Calculated properties

Within r2SCAN, an In atom (bonded to 6 O; 2.85 Å from the defect) at interstitial H (charge -1; as a hydroxyl; nearest metals Ga at 2.4 Å, Ga at 2.5 Å, Zn at 2.5 Å, Zn at 2.7 Å and In at 2.9 Å) in reduced-density amorphous InGaZnO4 (ρ = 5.53 g cm⁻³) (remark: such values missed their lab check, which had only other elements; a learned potential made the glass; metals trap two of the electrons, and in HSE06 such forms are almost never as stable as charge +1; includes a lasting rearrangement of the glass) is found to have a quadrupole coupling C_Q of ¹¹⁵In of -161 MHz and a field-gradient asymmetry η of 0.73.
An In atom (bonded to 5 O; to 6 O without the defect; 2.14 Å from the defect) at an O vacancy (charge 0; the missing O was bonded to 4 In; nearest metals In at 1.6 Å, In at 2.1 Å, In at 2.1 Å and In at 2.7 Å) in In2O3 (amorphous) was studied in r2SCAN (remark: such values missed their lab check, which had only other elements; a learned potential made the glass; it may ionize in a larger cell), where its quadrupole coupling C_Q of ¹¹⁵In equals 169 MHz and its field-gradient asymmetry η equals 0.66.
Within LAK on r²SCAN geometries, an In atom (bonded to 6 O; 3.46 Å from the defect) at an O vacancy (charge 0; the missing O was bonded to 1 In and 2 Ga; nearest metals Ga at 1.6 Å, In at 1.7 Å, Ga at 2.4 Å, Zn at 2.6 Å and In at 3.4 Å) in amorphous In-Ga-Zn oxide (In:Ga:Zn = 3:1:1) (remark: such values missed their lab check, which had only other elements; a learned potential made the glass) is found to have a quadrupole coupling C_Q of ¹¹⁵In of -211 MHz.
Within HSE06 on r²SCAN geometries, an In atom (bonded to 5 O at 2.07 to 2.21 Å) in amorphous In-Ga-Zn oxide (In:Ga:Zn = 3:1:2) (defect-free, quenched sample 1) (remark: such values missed their lab check, which had only other elements; a learned potential made the glass) is found to have a quadrupole coupling C_Q of ¹¹⁵In of -145 MHz.
Within r2SCAN, an In atom (bonded to 6 O; to 5 O without the defect; 2.94 Å from the defect) at an O vacancy holding two H (charge +2; as one H on metal and a hydroxyl; the missing O was bonded to 3 In and 1 Zn; nearest metals In at 1.9 Å, In at 2.3 Å, Zn at 2.6 Å, In at 2.8 Å and In at 3.4 Å) in a-InGaZnO (In:Ga:Zn = 10:1:1) (remark: such values missed their lab check, which had only other elements; a learned potential made the glass) is found to have a quadrupole coupling C_Q of ¹¹⁵In of -219 MHz and a field-gradient asymmetry η of 0.51.
Within HSE06 on r²SCAN geometries, an In atom (bonded to 5 O at 2.09 to 2.25 Å) in amorphous indium-gallium oxide (3:1 In:Ga) (defect-free, quenched sample 1) (remark: such values missed their lab check, which had only other elements; a learned potential made the glass) is found to have a quadrupole coupling C_Q of ¹¹⁵In of 186 MHz.
Within LAK on r²SCAN geometries, an In atom (bonded to 5 O; 2.84 Å from the defect) at interstitial H (charge -1; as a hydroxyl; nearest metals Zn at 2.5 Å, Zn at 2.6 Å, Ga at 2.7 Å, In at 2.8 Å and Ga at 3.0 Å) in a-InGaZnO (In:Ga:Zn = 2:1:1) (remark: such values missed their lab check, which had only other elements; a learned potential made the glass; the structure isn't a minimum in HSE06; metals trap two of the electrons, and in HSE06 such forms are almost never as stable as charge +1; includes a lasting rearrangement of the glass; the sign means little, as η is near 1) is found to have a quadrupole coupling C_Q of ¹¹⁵In of -247 MHz.